Simulation summary

Task: estimate the r²SCAN+U and HSE06 result for MnGa2F6 in C2/c.
Answer: static dielectric constant 7.0

Task: estimate the r²SCAN and HSE06 result for LiEu2CN2Br3 in Fd-3m, No. 227.
Answer: static dielectric constant 12.2

Task: estimate the DFT (r2SCAN) result for Dy2O2Te in I4/mmm.
Answer: static dielectric constant 22.2

Q: What does r²SCAN and HSE06 give for NiC4N6 (nickel dicyanamide) in P42/mnm, No. 136?
A: The static dielectric constant is 3.5.

Task: estimate the r²SCAN+U and HSE06 result for Ti2O2F3 in Cc, No. 9.
Answer: static dielectric constant 21.3

Q: What does r²SCAN and r²SCAN+rVV10 give for ordered Ca3SbAs0.5P0.5 in P21/c, No. 14?
A: The static dielectric constant is 19.7.

Q: What does r²SCAN+U and HSE06 give for CaFeSn(PO4)3 in R3c?
A: The static dielectric constant is 8.2.

Q: What does DFT (r2SCAN) give for AgTaF6 (silver hexafluorotantalate) in P-31c, No. 163?
A: The static dielectric constant is 5.9.

Task: estimate the DFT (r2SCAN) result for MgSnP2O8 in C2/m, No. 12.
Answer: static dielectric constant 7.9

Task: estimate the DFT (r2SCAN) result for ZnCaSrP2 in Cmc21, No. 36.
Answer: static dielectric constant 15.8

Q: What does PBEsol+U give for V3CuO8 in P-1, No. 2?
A: The static dielectric constant is 18.1.

Task: estimate the DFT (r2SCAN) result for Pt2Li5H9 in I4/mcm, No. 140.
Answer: static dielectric constant 21.5

Q: What does DFT (r2SCAN) give for chalcopyrite magnesium silicon arsenide?
A: The static dielectric constant is 10.8.

Task: estimate the r²SCAN+U+rVV10 and HSE06 result for Cs2CoCl4 (cesium tetrachlorocobaltate) in Pnma, No. 62.
Answer: static dielectric constant 6.4

Task: estimate the r²SCAN+U and HSE06 result for SrMn2P2O8 in P-1, No. 2.
Answer: static dielectric constant 9.1

Q: What does DFT (r2SCAN) give for Cu3LaS3 in P-31m, No. 162?
A: The static dielectric constant is 15.0.